Simulation summary

Q: What does PBEsol give for orthorhombic Hg3SeTe2 in Imm2, No. 44?
A: The E_f is -0.2 eV per atom.

Q: What does HSEsol give for trigonal ScGa3O6 (scandium gallium oxide) in P-3m1, No. 164 (constrained to the ScIn3O6 lattice)?
A: The calculated Eg (direct) is 1.948 eV.